DFT results

| Compound | Symmetry | System | Theory | Remark | Result |
|---|---|---|---|---|---|
| La2RhSi3 | P6/mmm, No. 191 | r2SCAN-relaxed structure | LAK + Boltzmann transport with a constant mean free path | the same calculation in r2SCAN missed its lab check | apparent carrier density from the size of the mean Hall coefficient at 295 K 1.26 ×10²² cm⁻³; Hall mobility at 295 K per nm of mean free path 1.55 cm²/(V s) |
| InTaS2 | P-6m2, No. 187 | r2SCAN-relaxed structure | r2SCAN + Boltzmann transport with a constant mean free path | this method missed its lab check; so anisotropic that a polycrystal's value can lie far from the mean | apparent carrier density from the size of the mean Hall coefficient at 295 K 1.46 ×10²² cm⁻³; Hall mobility at 295 K per nm of mean free path 1.98 cm²/(V s) |
| Lu2Ir3Si5 | Ibam, No. 72 | r2SCAN-relaxed structure, c < a < b | HSE06 + Boltzmann transport with a constant mean free path | the same calculation in r2SCAN missed its lab check | apparent carrier density from the size of the mean Hall coefficient at 295 K 1.24 ×10²² cm⁻³; Hall mobility at 295 K per nm of mean free path 1.74 cm²/(V s) |
| CaNiGa2 | Cmcm | r2SCAN structure, axes a < c < b | LAK + Boltzmann transport with a constant mean free path | the same calculation in r2SCAN missed its lab check | apparent carrier density from the size of the mean Hall coefficient at 295 K 14.8 ×10²² cm⁻³; Hall mobility at 295 K per nm of mean free path 0.331 cm²/(V s) |
| LaPdSn | P-62m | r2SCAN structure | HSE06 + Boltzmann transport with a constant mean free path | the same calculation in r2SCAN missed its lab check; so anisotropic that a polycrystal's value can lie far from the mean | apparent carrier density from the size of the mean Hall coefficient at 295 K 0.712 ×10²² cm⁻³; Hall mobility at 295 K per nm of mean free path 1.96 cm²/(V s) |
| PdHg | P2_13, No. 198 | r2SCAN-relaxed structure | PBEsol + Boltzmann transport with a constant mean free path | the same calculation in r2SCAN missed its lab check | apparent carrier density from the size of the mean Hall coefficient at 295 K 7.45 ×10²² cm⁻³; Hall mobility at 295 K per nm of mean free path 0.648 cm²/(V s) |
| LaNiSi | I4_1md, No. 109 | r2SCAN-relaxed structure | r2SCAN + Boltzmann transport with a constant mean free path | this method missed its lab check | apparent carrier density from the size of the mean Hall coefficient at 295 K 4.00 ×10²² cm⁻³; Hall mobility at 295 K per nm of mean free path 0.759 cm²/(V s) |
| Ni3AuSi6 | R-3m, No. 166 | r2SCAN-relaxed structure | PBEsol + Boltzmann transport with a constant mean free path | the same calculation in r2SCAN missed its lab check; so anisotropic that a polycrystal's value can lie far from the mean | apparent carrier density from the size of the mean Hall coefficient at 295 K 4.47 ×10²² cm⁻³; Hall mobility at 295 K per nm of mean free path 0.810 cm²/(V s) |
| lutetium tritelluride | Cmcm, No. 63 | r²SCAN geometry, a < c < b setting | LAK + Boltzmann transport with a constant mean free path | the same calculation in r2SCAN missed its lab check; without dispersion, so weakly bound layers or chains may lie too far apart; so anisotropic that a polycrystal's value can lie far from the mean; numerically unsure, as it hardly conducts in one direction | apparent carrier density from the size of the mean Hall coefficient at 295 K 1.82 ×10²² cm⁻³ |
| Ni2P | P-62m | r2SCAN structure | HSE06 + Boltzmann transport with a constant mean free path | the same calculation in r2SCAN missed its lab check | apparent carrier density from the size of the mean Hall coefficient at 295 K 3.92 ×10²² cm⁻³; Hall mobility at 295 K per nm of mean free path 1.14 cm²/(V s) |
| BaPdAs | P-6m2, No. 187 | r2SCAN-relaxed structure | PBEsol + Boltzmann transport with a constant mean free path | the same calculation in r2SCAN missed its lab check; without dispersion, so weakly bound layers or chains may lie too far apart; so anisotropic that a polycrystal's value can lie far from the mean | apparent carrier density from the size of the mean Hall coefficient at 295 K 0.937 ×10²² cm⁻³; Hall mobility at 295 K per nm of mean free path 3.78 cm²/(V s) |
| TaPd | P4/nmm, No. 129 | r2SCAN-relaxed structure | LAK + Boltzmann transport with a constant mean free path | the same calculation in r2SCAN missed its lab check; so anisotropic that a polycrystal's value can lie far from the mean | apparent carrier density from the size of the mean Hall coefficient at 295 K 7.07 ×10²² cm⁻³; Hall mobility at 295 K per nm of mean free path 0.685 cm²/(V s) |
| LaAuCd | P-62m, No. 189 | r2SCAN-relaxed structure | r2SCAN + spin-orbit coupling + Boltzmann transport with a constant mean free path | the same calculation in r2SCAN missed its lab check | apparent carrier density from the size of the mean Hall coefficient at 295 K 4.79 ×10²² cm⁻³; Hall mobility at 295 K per nm of mean free path 0.736 cm²/(V s) |
| hexagonal tantalum diboride | - | r2SCAN-relaxed structure | r2SCAN + Boltzmann transport with a constant mean free path | this method missed its lab check | apparent carrier density from the size of the mean Hall coefficient at 295 K 5.53 ×10²² cm⁻³; Hall mobility at 295 K per nm of mean free path 1.97 cm²/(V s) |
| Li2BaMg2Si2 | R-3m, No. 166 | r2SCAN-relaxed structure | r2SCAN + spin-orbit coupling + Boltzmann transport with a constant mean free path | the same calculation in r2SCAN missed its lab check; its Fermi surface is small, so slight doping could change this greatly; it has a gap, or nearly one, in some functional, so may be no metal | apparent carrier density from the size of the mean Hall coefficient at 295 K 0.0899 ×10²² cm⁻³; Hall mobility at 295 K per nm of mean free path 2.40 cm²/(V s) |
| Zr5Sb3As | P6_3/mcm, No. 193 | r2SCAN-relaxed structure | HSE06 + Boltzmann transport with a constant mean free path | the same calculation in r2SCAN missed its lab check | apparent carrier density from the size of the mean Hall coefficient at 295 K 2.96 ×10²² cm⁻³; Hall mobility at 295 K per nm of mean free path 1.17 cm²/(V s) |
| LaPdIn2 | Cmcm, No. 63 | r²SCAN geometry, a < c < b setting | HSE06 + Boltzmann transport with a constant mean free path | the same calculation in r2SCAN missed its lab check | apparent carrier density from the size of the mean Hall coefficient at 295 K 3.28 ×10²² cm⁻³; Hall mobility at 295 K per nm of mean free path 1.07 cm²/(V s) |
| La3Cu4P4O2 | I4/mmm, No. 139 | r2SCAN-relaxed structure | r2SCAN + spin-orbit coupling + Boltzmann transport with a constant mean free path | the same calculation in r2SCAN missed its lab check; may not be converged; so anisotropic that a polycrystal's value can lie far from the mean | apparent carrier density from the size of the mean Hall coefficient at 295 K 0.585 ×10²² cm⁻³; Hall mobility at 295 K per nm of mean free path 3.18 cm²/(V s) |
| Zr6CoAs2 | P-62m | r2SCAN structure | PBEsol + Boltzmann transport with a constant mean free path | the same calculation in r2SCAN missed its lab check; so anisotropic that a polycrystal's value can lie far from the mean | apparent carrier density from the size of the mean Hall coefficient at 295 K 2.41 ×10²² cm⁻³; Hall mobility at 295 K per nm of mean free path 1.75 cm²/(V s) |
| Ta2Te3 | C2/m, No. 12 | r²SCAN geometry, b < c < a setting | PBEsol + Boltzmann transport with a constant mean free path | the same calculation in r2SCAN missed its lab check; without dispersion, so weakly bound layers or chains may lie too far apart; so anisotropic that a polycrystal's value can lie far from the mean | apparent carrier density from the size of the mean Hall coefficient at 295 K 0.535 ×10²² cm⁻³; Hall mobility at 295 K per nm of mean free path 2.11 cm²/(V s) |
| orthorhombic tungsten phosphide | - | r2SCAN-relaxed structure, b < a < c | r2SCAN + spin-orbit coupling + Boltzmann transport with a constant mean free path | the same calculation in r2SCAN missed its lab check; so anisotropic that a polycrystal's value can lie far from the mean | apparent carrier density from the size of the mean Hall coefficient at 295 K 2.65 ×10²² cm⁻³; Hall mobility at 295 K per nm of mean free path 1.33 cm²/(V s) |
| Pt5TlSi | P4/mmm, No. 123 | r2SCAN-relaxed structure | PBEsol + Boltzmann transport with a constant mean free path | the same calculation in r2SCAN missed its lab check | apparent carrier density from the size of the mean Hall coefficient at 295 K 1.20 ×10²² cm⁻³; Hall mobility at 295 K per nm of mean free path 3.73 cm²/(V s) |
| FeB-type titanium monosilicide | Pnma, No. 62 | r²SCAN geometry, b < c < a setting | HSE06 + Boltzmann transport with a constant mean free path | the same calculation in r2SCAN missed its lab check | apparent carrier density from the size of the mean Hall coefficient at 295 K 0.505 ×10²² cm⁻³; Hall mobility at 295 K per nm of mean free path 3.56 cm²/(V s) |
| Hf9Ni11 | I4/m, No. 87 | r2SCAN-relaxed structure | LAK + Boltzmann transport with a constant mean free path | the same calculation in r2SCAN missed its lab check | apparent carrier density from the size of the mean Hall coefficient at 295 K 1.90 ×10²² cm⁻³; Hall mobility at 295 K per nm of mean free path 1.45 cm²/(V s) |